Compound & Space group & System & Functional & Remark & Energy of substitution [eV] \\
\hline
LaRh$_2$Si$_2$N & I4/mmm, no. 139 & F$_{\mathrm{N}}$, 1 out of 5 & HSE06 & doubtful: it includes the strain energy of another functional's geometry & -1.08 \\
GeSb$_2$Te$_4$ (GST-124) & R3m, no. 160 & Li$_{\mathrm{Ge}}$, 1 out of 4 & LDA & doubtful: it includes the strain energy of another functional's geometry & -0.95 \\
β-PbO2 & P42/mnm & W substituting for Pb, 1 in 8 & PBEsol & - & -5.37 \\
NiAl2O4 & I41/amd & Be substituting for Al, 1 in 8 & rev-vdW-DF2 & doubtful: it includes the strain energy of another functional's geometry & 2.59 \\
Zr$_3$GeO$_8$ & I$\bar{4}$2m, no. 121 & Li$_{\mathrm{Zr}}$ (8-fold site), 1 out of 6 & vdW-DF-cx & doubtful: it includes the strain energy of another functional's geometry & 11.47 \\
CaFeSbO$_5$ & C2/c, no. 15 & Mn$_{\mathrm{Fe}}$, 1 out of 4 & r2SCAN+rVV10 & - & -0.49 \\
Y$_6$CuSe$_3$S$_2$ & C2/m, no. 12 & P$_{\mathrm{S}}$, 1 out of 8 & PET-OMAD-S (machine-learned potential) & - & 0.90 \\
Al4NP3 & R3m & As substituting for P (site 3 of 3), 1 in 12 & r2SCAN-L & doubtful: it includes the strain energy of another functional's geometry & 0.52 \\
Pt$_2$Ge & P31m, no. 157 & Rh$_{\mathrm{Ge}}$ (site 1 of 2), 1 out of 9 & LDA & doubtful: it includes the strain energy of another functional's geometry & 2.59 \\
KNbO$_3$ (potassium metaniobate) & Pm, no. 6 & Zr$_{\mathrm{K}}$, 1 out of 6 & HSE06 & doubtful: it includes the strain energy of another functional's geometry & 0.47 \\
ZnTiNb$_2$O$_8$ & P2, no. 3 & In$_{\mathrm{Zn}}$, 1 out of 4 & r2SCAN+D3(BJ)-ATM & - & 0.45 \\
ZrV$_2$Ga$_4$ & I4/mmm, no. 139 & Sc$_{\mathrm{Zr}}$, 1 out of 4 & HSE06 & - & -0.03 \\
Mn$_2$Pd$_4$SnSb & R$\bar{3}$m, no. 166 & Pb$_{\mathrm{Sb}}$, 1 out of 4 & PET-OMat-S (machine-learned potential) & - & 0.59 \\
Sr$_3$GeO$_5$ & I4/mcm, no. 140 & B$_{\mathrm{Ge}}$, 1 out of 4 & r2SCAN+D3(BJ)-ATM & - & 0.09 \\
Mg$_2$C$_3$ (dimagnesium tricarbide) & P2$_1$/c, no. 14 & Cl$_{\mathrm{C}}$ (2-fold site), 1 out of 18 & HSE06 & - & 5.09 \\
La$_2$IrIn$_8$ & Cmmm, no. 65 & Hf$_{\mathrm{La}}$, 1 out of 6 & optB88-vdW & doubtful: it includes the strain energy of another functional's geometry & 2.13 \\
Sc$_3$In$_3$Al$_2$N$_8$ & P3m1, no. 156 & Zn$_{\mathrm{Al}}$ (site 2 of 2), 1 out of 4 & r2SCAN & - & 4.63 \\
ordered Cd$_{0.25}$Hg$_{0.75}$Se & I$\bar{4}$2m, no. 121 & Cl$_{\mathrm{Se}}$, 1 out of 16 & r2SCAN+rVV10 & doubtful: it includes the strain energy of another functional's geometry & -0.34 \\
RbCoCl3 & P63/mmc & Bi substituting for Co, 1 in 6 & r2SCAN & doubtful: it includes the strain energy of another functional's geometry & 0.70 \\
In$_7$AlAs$_5$Sb$_3$ & Pm, no. 6 & Sn$_{\mathrm{As}}$ (site 1 of 5), 1 out of 10 & MACE-MPA-0+D3(BJ) (machine-learned potential) & - & 0.73 \\
Ti2ZrMoC4 & R3m & Sc substituting for Zr, 1 in 4 & r2SCAN+SOC & - & 0.13 \\
MAX-phase niobium gallium carbide & - & Si$_{\mathrm{C}}$, 1 out of 8 & r2SCAN & - & 3.33 \\
Mg2Cd3S3Te2 & Cm & Bi substituting for S (site 2 of 3), 1 in 9 & PBEsol & - & 2.53 \\
RbSr$_2$O$_6$I & R$\bar{3}$, no. 148 & Te$_{\mathrm{I}}$, 1 out of 4 & r2SCAN+D3(BJ)-ATM & doubtful: it includes the strain energy of another functional's geometry & -1.03 \\